DFT results

1. HfSSe, two-dimensional crystal: rev-vdW-DF2 ionization potential 5.8 eV
2. (010) AuGaO$_3$ surface [Cc, No. 9], 18.8 Å thick film: PBE+D3(BJ) ionization potential 6.3 eV
3. orthorhombic MgGeN2 [Pna21], (100) surface, 11.0 Å film: HSE03 ionization potential 5.5 eV
4. MoSeTe [R3m, No. 160], two-dimensional crystal, layer count 5: PBE+D3(BJ) (remark: doubtful) workfunction 5.3 eV
5. Al$_2$TeSe [R3m, No. 160]: DFT (LDA) computed bandgap energy 0.8 eV
6. Cd3SSe2 [Cm], Br substituting for Se (site 2 of 4), 12.5% Br: DFT (r2SCAN) a 15.96 Å, cell length b 4.304 Å, c-axis length 10.29 Å, average distance from the dopant site to its 4 nearest neighbors 2.886 Å, lattice volume change on a per-atom basis 2.611 %
7. (110) Cs$_2$TlFeF$_6$ surface [Fm$\bar{3}$m, No. 225], 6.6 Å thick film: MACE-MPA-0 (machine-learned potential) γ$_{surf}$ 0.2 J m-2
8. zirconium titanate (ZrTiO$_4$) [P2$_1$/m, No. 11], (010) facet, 7.7 Å thick film: DFT (r2SCAN) average nearest-neighbor distance 1.862 Å, slab thickness between the outermost nuclei 6.241 Å, shortest interatomic distance d$_{min}$ 1.800 Å
9. PbSiCSn [Pmm2, No. 25], two-dimensional crystal, layer count 3: rev-vdW-DF2 cleaving energy 0.3 J m-2
10. arsenic trisulfide (As$_2$S$_3$), two-dimensional crystal: DFT (PBE) computed bandgap energy 2.0 eV
11. WTeS [C2/m, No. 12], two-dimensional crystal, layer count 2: rev-vdW-DF2 ionization potential 4.9 eV
12. cubic zinc sulfide, point defect Zn$_\text{S}^{0}$, simulation box of 32 atoms: DFT (PBEsol) computed widest DOS gap near the Fermi level E$_F$ 1.739 eV, computed E$_{LUMO}$ − E$_{HOMO}$ 0.000 eV [measured: undoped ZnS (cubic, F-43m): band gap = 3.68 eV (298 K)]
13. Al5PAs3Sb [Imm2], (010) surface, 6.1 Å film: hybrid DFT (HSE06) electron affinity (EA) 4.9 eV
14. (110) IrRhZnGe surface [F$\bar{4}$3m, No. 216], 8.6 Å thick film: AM05 (remark: doubtful: it includes the strain energy of another functional's geometry) γ$_{surf}$ 1.5 J m-2
15. (110) cubic cadmium telluride surface [F$\bar{4}$3m, No. 216], 11.4 Å thick film: DFT (PBEsol) ionization potential 5.2 eV [measured: ionisation energy = 5.78 eV ((110) face, photothreshold)]
16. Ti$_2$HfVO$_8$ [Pm, No. 6]: DFT (PBE) formation enthalpy -3.0 eV per atom